Computed values

According to r²SCAN+SOC, CH3ClN4O4 [P2_1/c, monoclinic] has a r2SCAN+SOC band gap of 4.74 eV.